First-principles data

a-InGaZnO4, O atom (bonded to 2 In and 1 Ga; 3.58 Å from the defect) at an O vacancy holding one H (charge -1; as H on metal; the missing O was bonded to 2 Ga and 1 Zn; nearest metals In at 2.0 Å, In at 2.1 Å, In at 2.4 Å, Ga at 2.8 Å and Ga at 3.5 Å); r2SCAN (remark: such values missed their lab check; a learned potential made the glass; it may ionize in a larger cell; metals trap two of the electrons, and in HSE06 such forms are almost never as stable as charge +1); quadrupole coupling C_Q of ¹⁷O: 4.32 MHz; field-gradient asymmetry η: 0.33